Calculations on a (10-11)-oriented ScInO surface (space group R-3m) (11.8 Å film) with r2SCAN yield a work function φ of 3.5 eV.

With LDA+SOC, we obtain for a (10-10)-oriented CrRh5 surface (space group P-62m) (4.0 Å film) a work function φ of 4.8 eV.